{"formula": "Al3PAs2", "sg": "P3m1", "case": "+1.5% biaxial strain in the (0001) plane, other dimensions held", "xc": "PBEsol", "mean distance to the nearest neighbour [Å]": 2.435, "shortest distance from P to its first shell of neighbours [Å]": 2.384, "longest distance from P to its first shell of neighbours [Å]": 2.436}